When the (001) surface of tetragonal CdAs2 (cadmium diarsenide) in P41212, no. 92 (20.6 Å thick) is calculated with DFT-HSE06, the calculated minimum direct band gap is 1.726 eV.